| Compound | Symmetry | Functional | Computed direct band gap [eV] |
|---|---|---|---|
| Sr₂SnTiO₆ | I4/m | HSE | 4.474 |